Simulation summary

| compound | symmetry | case | method | eQV_zz/h at the ¹⁷O nucleus [MHz] | Voronoi spin population of the atom [electrons] |
|---|---|---|---|---|---|
| alpha-alumina | R-3c | Cr on the Al site, charge -1, spin 2, about C1 symmetry, nucleus: O with 3 Al at 1.81 to 1.93 Å and 1 Cr at 2.17 Å, 2.17 Å from the atom with the most spin | r2SCAN on HSE06 geometries | 2.51 | 0.048 |